When rhombohedral gadolinium oxyfluoride is calculated with BEEF-vdW, the calculated E_gap is 3.44 eV.
We ran HSE06 on ZrNi₂Si₂ (space group I4/mmm, no. 139) (uniaxially strained by +1.5% along [001], zero transverse strain) and found that its calculated E_gap is 0.00 eV.
When Ba₂SrTi₃O₉ (space group P3m1, no. 156) is calculated with HSE06, the calculated E_gap is 3.67 eV.
When Pb₂TeBr₂ (space group R3̄m, no. 166) is calculated with GLLB-SC, the calculated E_gap is 2.87 eV.
When β-beryllia ((110) plane strained biaxially by -1%) is calculated with LDA, the calculated E_gap is 7.23 eV. In the lab, unstrained BeO (P63mc) shows a band gap of 10.5 eV (300 K, average over anisotropy).
When full-Heusler Ba₂AuSb is calculated with HSE06, the calculated E_gap is 0.98 eV.
When Ag₂ScGaSSe₃ (space group P1, no. 1) is calculated with PBEsol, the calculated E_gap is 1.38 eV.
We ran r2SCAN on Mn₂Fe₂PdNi (space group P2/m, no. 10) and found that its calculated E_gap is 0.00 eV.
We ran r2SCAN on Ti₂SiO₆ (space group P3̄1m, no. 162) and found that its calculated E_gap is 1.69 eV.
We ran DD-r2SCANH on Cs₃GaF₆ (space group P1̄, no. 2) and found that its calculated E_gap is 11.38 eV.
We ran PBEsol on IrPt (space group Pmma) (on the lattice of CoPt) and found that its calculated E_gap is 0.00 eV.
When ordered SiS₀.₅TeSe₀.₅ (space group Cm, no. 8) is calculated with HSE06+D3, the calculated E_gap is 2.08 eV.